Computed values

crystal; system; functional; remark; result
reaction Ru(EtCp)(dmpd)* → Ru(dmpd)* + (EtCp)* on Ru(0001) precovered with 5.0 O per nm²; 1.59 nm² cell, dmpd: 2,4-dimethylpentadienyl; r2SCAN+rVV10//rev-vdW-DF2; "the same calculation in rev-vdW-DF2 missed its lab check on clean surfaces' barriers; the saddle is mainly another motion than the bond's breaking"; "activation barrier from the adsorbed reactant 1.89 eV; energy of the transition state relative to the gas-phase reactant 0.00 eV"
breakdown of Rh(CH2CHCH2)2 already adsorbed on Al/Rh-terminated RhAl(110) into Rh(CH2CHCH2)* and CH2CHCH2*; -; rev-vdW-DF2; this method missed its lab check; activation barrier from the adsorbed reactant 0.68 eV